Simulation summary

Compound, System, Functional, Remark, Result
amorphous In2O3, "In atom (bonded to 6 O; 3.88 Å from the defect) at interstitial H (charge +1; as a hydroxyl; nearest metals In at 2.5 Å, In at 2.6 Å, In at 2.9 Å, In at 3.1 Å and In at 3.3 Å)", LAK on r2SCAN geometries, "such values missed their lab check, which had only other elements; a learned potential made the glass; the structure isn't a minimum in HSE06", indium-115 quadrupolar coupling C_Q -110 MHz
"amorphous multicomponent oxide with In, Ga and Zn cations in a mole ratio of 5:1:6", "In atom (neighbours O at 2.12, 2.18, 2.24, 2.26 and 2.30 Å; H at 1.85 Å; nearest metal In at 3.09 Å; 1.85 Å from the defect) at an O vacancy holding one H (charge +1; as H on metal; the missing O was bonded to 3 In; nearest metals In at 2.1 Å, In at 2.3 Å, In at 2.6 Å, In at 2.9 Å and In at 3.3 Å)", HSE06 on r2SCAN geometries, "such values missed their lab check, which had only other elements; a learned potential made the glass", indium-115 quadrupolar coupling C_Q 209 MHz; electric field gradient asymmetry parameter 0.22
"amorphous multicomponent oxide with In, Ga and Zn cations in a mole ratio of 1:3:2", "In atom (bonded to 5 O at 2.07 to 2.23 Å), defect-free quenched configuration #7", r2SCAN meta-GGA, "such values missed their lab check, which had only other elements; a learned potential made the glass", indium-115 quadrupolar coupling C_Q -223 MHz; electric field gradient asymmetry parameter 0.32
amorphous InGaZnO4 (cooled at 270 K/ps), "In atom (bonded to 5 O; 3.03 Å from the defect) at an O vacancy holding one H (charge -1; as H on metal; the missing O was bonded to 1 In, 1 Ga and 2 Zn; nearest metals Zn at 1.8 Å, In at 2.0 Å, Ga at 2.2 Å, Zn at 2.3 Å and In at 3.4 Å)", LAK on r2SCAN geometries, "such values missed their lab check, which had only other elements; a learned potential made the glass; it may ionize in a larger cell; metals trap two of the electrons, and in HSE06 such forms are almost never as stable as charge +1; includes a lasting rearrangement of the glass; the sign means little, as η is near 1", indium-115 quadrupolar coupling C_Q 163 MHz
amorphous In-Ga-O with In:Ga = 1:1, "In atom (neighbours O at 2.09, 2.15, 2.17 and 2.24 Å; H at 1.90 Å; nearest metal In at 3.21 Å; 1.9 Å from the defect) at an O vacancy holding one H (charge -1; as H on metal; the missing O was bonded to 4 In; nearest metals In at 2.1 Å, In at 2.3 Å, In at 2.3 Å, In at 2.6 Å and Ga at 3.1 Å)", LAK on r2SCAN geometries, "such values missed their lab check, which had only other elements; a learned potential made the glass; it may ionize in a larger cell; metals trap two of the electrons, and in HSE06 such forms are almost never as stable as charge +1", indium-115 quadrupolar coupling C_Q 335 MHz; electric field gradient asymmetry parameter 0.26
amorphous In-Zn oxide (In:Zn = 1:1), "In atom (bonded to 6 O at 2.14 to 2.28 Å), defect-free, quenched sample 4", LAK on r2SCAN geometries, "such values missed their lab check, which had only other elements; a learned potential made the glass", indium-115 quadrupolar coupling C_Q 126 MHz
amorphous In-Ga-O with In:Ga = 3:1, "In atom (bonded to 4 O; to 5 O without the defect; 2.47 Å from the defect) at an O vacancy (charge +2; the missing O was bonded to 2 In and 1 Ga; nearest metals In at 2.5 Å, In at 2.6 Å, Ga at 2.9 Å, Ga at 3.1 Å and In at 3.5 Å)", r2SCAN meta-GGA, "such values missed their lab check, which had only other elements; a learned potential made the glass", indium-115 quadrupolar coupling C_Q -266 MHz; electric field gradient asymmetry parameter 0.78
amorphous In-Zn oxide (In:Zn = 5:1), "In atom (bonded to 4 O; to 5 O without the defect; 2.61 Å from the defect) at an O vacancy (charge +2; the missing O was bonded to 3 In and 1 Zn; nearest metals Zn at 2.5 Å, In at 2.6 Å, In at 2.7 Å, In at 2.7 Å and In at 3.0 Å)", r2SCAN meta-GGA, "such values missed their lab check, which had only other elements; a learned potential made the glass; the sign means little, as η is near 1", indium-115 quadrupolar coupling C_Q -441 MHz; electric field gradient asymmetry parameter 0.90
"amorphous multicomponent oxide with In, Ga and Zn cations in a mole ratio of 3:1:1", "In atom (bonded to 6 O; 3.69 Å from the defect) at an O vacancy holding two H (charge 0; as two H on metals; the missing O was bonded to 2 In and 2 Zn; nearest metals Zn at 1.9 Å, In at 2.2 Å, Zn at 2.5 Å, In at 2.5 Å and Zn at 3.0 Å)", LAK on r2SCAN geometries, "such values missed their lab check, which had only other elements; a learned potential made the glass", indium-115 quadrupolar coupling C_Q -129 MHz
amorphous In-Zn oxide (In:Zn = 1:2), "In atom (bonded to 5 O at 2.08 to 2.18 Å), defect-free, quenched sample 2", HSE06 on r2SCAN geometries, "such values missed their lab check, which had only other elements; a learned potential made the glass", indium-115 quadrupolar coupling C_Q 158 MHz
"amorphous multicomponent oxide with In, Ga and Zn cations in a mole ratio of 4:2:3", "In atom (bonded to 5 O; 3.64 Å from the defect) at interstitial H (charge -1; as H on metal; nearest metals In at 1.8 Å, Ga at 2.3 Å, Ga at 2.7 Å, Zn at 2.8 Å and Zn at 3.0 Å)", HSE06 on r2SCAN geometries, "such values missed their lab check, which had only other elements; a learned potential made the glass; usually not the lowest form at this charge", indium-115 quadrupolar coupling C_Q 369 MHz
amorphous In-Zn oxide (In:Zn = 1:3), "In atom (bonded to 5 O; to 6 O without the defect; 2.61 Å from the defect) at an O vacancy holding one H (charge +1; as H on metal; the missing O was bonded to 2 In and 2 Zn; nearest metals Zn at 1.8 Å, Zn at 2.3 Å, In at 2.5 Å, In at 2.6 Å and Zn at 2.8 Å)", HSE06 on r2SCAN geometries, "such values missed their lab check, which had only other elements; a learned potential made the glass", indium-115 quadrupolar coupling C_Q 366 MHz